* LiAgB2S4 (I-4): PBEsol+D3(BJ) electron effective mass m* 0.44 mₑ
* Kr (P6_3/mmc), under 8 GPa pressure: HSEsol electron effective mass m* 0.34 mₑ; vs experimental value: Kr (solid, Fm-3m) at ambient pressure: electron mass 0.5 m_e (from Wannier series of methyl iodide impurity, impurity absorption spectra)
* Cu2BiSbS2Cl4 (Amm2): PBEsol electron effective mass m* 0.40 mₑ
* Bi2Ge2S7 (C2/m): r2SCAN electron effective mass m* 0.26 mₑ
* Na2SnBrI3 (I4mm): HSE06 electron effective mass m* 0.17 mₑ
* CaLaPTe (R3m): HSE12 electron effective mass m* 0.36 mₑ
* fcc Ar, under 1.5 GPa pressure: r2SCAN electron effective mass m* 0.53 mₑ; vs experimental value: Ar (solid, Fm-3m) at ambient pressure: electron mass 0.5 m_e (from Wannier series of Xe impurity, impurity exciton spectra)
* BiGa2FeO6 (R3): r2SCAN (remark: not the ground state) electron effective mass m* 3.79 mₑ
* MgZn3S3Te (P3m1): SCAN electron effective mass m* 0.20 mₑ
* C6H3Cl2NO2 (P21/m), at 6 GPa: AM05 electron effective mass m* 1.80 mₑ
* CsHgTlCl6 (P312), +2% [11-20] uniaxial strain: r2SCAN electron effective mass m* 1.02 mₑ
* C2H6Hg2O6S2 (C2/c): LDA electron effective mass m* 0.64 mₑ
* NaBBr4 (Cmcm): LDA electron effective mass m* 0.33 mₑ
* Al2Ge2O7 (C2/m), at 9 GPa: r2SCAN electron effective mass m* 0.38 mₑ
* CS2 (P42/mnm), at 0.5 GPa: PBEsol+D3(BJ) electron effective mass m* 0.82 mₑ
* ferroelectric LiTaO3 (R3c): LDA electron effective mass m* 0.93 mₑ